Simulation summary

* Ni1 O2 Rb1 (C2/m, No. 12): r2SCAN+U (remark: the magnetic order is undecided) largest atomic moment 0.82 μB, magnetisation 0.15 T, lead of parallel spins over the best other order 0.0 meV per magnetic atom